Computed values

corundum (alumina), Vac_{O} center, net spin 0 μB at charge +2 and 1 μB at charge +1 / r2SCAN (remark: this method missed its lab check) / double donor level (+1/+2) above E_v: 2.62 eV / double donor level (+1/+2) below E_c: 4.53 eV